| Compound | Symmetry | Theory | Result |
|---|---|---|---|
| CrWN$_{2}$ | Amm2 | r2SCAN | electronic density of states N(E$_{F}$) with SO coupling 0.018 per eV per atom; atomisation energy per atom including spin-orbit effects 5.77 eV per atom |
| HfTe | P4/nmm | r²SCAN+rVV10 | electronic density of states N(E$_{F}$) with SO coupling 0.49 per eV per atom |
| PdTe$_{2}$ | P-3m1 | r²SCAN+rVV10 | electronic density of states N(E$_{F}$) with SO coupling 0.48 per eV per atom |
| Sc$_{5}$As$_{4}$Te | Immm | r2SCAN | electronic density of states N(E$_{F}$) with SO coupling 0.21 per eV per atom |
| TaNbC | P3m1 | r2SCAN | electronic density of states N(E$_{F}$) with SO coupling 0.22 per eV per atom; atomisation energy per atom including spin-orbit effects 7.81 eV per atom |
| GaSnSe$_{3}$ | Cmc2$_{1}$ | r²SCAN+rVV10 | electronic density of states N(E$_{F}$) with SO coupling 0.25 per eV per atom |
| Ca$_{2}$Ir$_{2}$B | Immm | r2SCAN | electronic density of states N(E$_{F}$) with SO coupling 0.26 per eV per atom; atomisation energy per atom including spin-orbit effects 5.11 eV per atom |
| In$_{3}$BiTe | P2$_{1}$/m | r²SCAN+rVV10 | electronic density of states N(E$_{F}$) with SO coupling 0.03 per eV per atom |